{"compound": "monoclinic HfO2", "space_group": "P21/c", "system": "complex of an oxygen-site vacancy and sulfur substituting for oxygen, charge -1, spin 1/2, on the O site with 3 Hf at a mean 2.08 Å and the O site with 3 Hf at a mean 2.08 Å, about C1 symmetry, nucleus: Hf with 7 O at 2.05 to 2.24 Å, 3.49 Å from the atom with the most spin", "method": "DD-PBE0 on HSE06 geometries", "remark": "hardly checked against measurements for such a metal; this charge is never the stable one; the orbital term is left out, and may be large; the isotropic part lacks core polarization", "isotropic ¹⁷⁷Hf hyperfine coupling a [MHz]": 12.3, "axial ¹⁷⁷Hf hyperfine coupling b (A∥ = a + 2b) [MHz]": -0.35}
{"compound": "Al substituting for Cu at the coincidence interface of Al-terminated θ-CuAl2(001) with N-terminated WC-type TaN(0001)", "system": "antisite on the most open Cu site, interfacial coverage 1 atom / 1.08 nm², surface cells matched 3:15, rotation 15°, TaN strained 0.1% and -3.7%", "method": "r²SCAN", "remark": "not checked against measurements; an idealized interface, with no sites tried inside the TaN", "segregation energy from a substitutional site in bulk CuAl2 (negative if bound) [eV]": -0.55}